Calculated properties

the HfGa2/CdZnTe2(001) interface was studied in r2SCAN with HSE06 band edges (remark: this method failed its lab check), where its electron barrier equals 0.87 eV and its hole barrier equals 0.60 eV.
the amorphous Si0.7Al0.3O1.59N0.18/4H-SiC interface was studied in r2SCAN meta-GGA (remark: a learned potential made the glass), where its insulator density equals 2.367 g/cm³ and its insulator's optical permittivity equals 2.336.
ScSb(100) (Fm-3m) grown on MoTe2(0001) (P6_3/mmc) was studied in r2SCAN+rVV10, where its shortest distance across equals 3.76 Å and its interface dipole equals 0.05 eV.
the VPd3/4H-SiC(000-1) interface was studied in r2SCAN meta-GGA, where its interface energy equals 0.91 J/m².
Ta2C(01-11) (P-3m1) deposited on AgAlO2(10-10) (P6_3/mmc) was studied in r2SCAN+rVV10 with HSE06 band edges (remark: this method failed a lab check: a barrier's change between two metals on one substrate), where its electron barrier equals 0.51 eV and its hole barrier equals 2.36 eV.
Within r2SCAN+rVV10 with HSE06 band edges, C2/c LuNbO4(010) on P63mc CdSe(11-20) is found to have a valence offset (film less substrate) of -2.54 eV and a conduction offset (film less substrate) of 1.20 eV.
Tl(0001) bonded to LaAlO3(10−10) was studied in r2SCAN+rVV10, where its spacing equals 2.23 Å.
Within r2SCAN+rVV10, Au(001) on Ta2Si(101) (CuAl2 structure) is found to have a work of separation of 3.44 J/m², a work of adhesion (at most twice the metal's surface energy) of 2.79 J/m², a contact angle of 0 degrees and a spacing of 1.67 Å.
Al(110) (Fm-3m) deposited on VS4(010) (C2/c) was studied in r2SCAN+rVV10 with HSE06 band edges (remark: this method failed a lab check: a barrier's change between two metals on one substrate), where its electron barrier equals 1.00 eV and its hole barrier equals 0.56 eV.
P63mc GaN(11-20) on P4/nmm SnO(001) was studied in r2SCAN+rVV10 with HSE06 band edges, where its valence offset (film less substrate) equals -1.08 eV and its conduction offset (film less substrate) equals 1.88 eV.
Within HSE06 + spin-orbit coupling, the ZnSe/Ga0.5625Al0.4375As interface, pseudomorphic on GaAs(110) (remark: this method failed a lab check: barrier for electrons) is found to have an electron barrier from the first layer into the second of 0.381 eV.
W(100) (Im-3m) grown on Ba3Nb2O8(01-12) (R-3m) was studied in r2SCAN+rVV10, where its shortest distance across equals 1.95 Å and its interface dipole equals 1.90 eV.
the ScNi2/ZnO(10-10) interface was studied in r2SCAN meta-GGA, where its interface energy equals -1.69 J/m².
substitutional Se on the Si site at the type-B NiSi2/Si(111) interface (1.95×10¹⁴ per cm²) was studied in r2SCAN meta-GGA (remark: an idealized interface; this method failed its lab check), where its electron barrier equals 0.27 eV and its hole barrier equals 0.51 eV.
Within r2SCAN+rVV10 with HSE06 band edges, Imma MgB7(010) on P-4m2 AlGaAs2(100) [zincblende (110)] is found to have a valence offset (film less substrate) of 0.68 eV and a conduction offset (film less substrate) of 1.08 eV.
Within r2SCAN+rVV10 with HSE06 band edges, WC(10-10) (P-6m2) deposited on LaVO4(011) (P2_1/c) (remark: this method failed a lab check: a barrier's change between two metals on one substrate) is found to have an electron barrier of 1.51 eV and a hole barrier of 3.60 eV.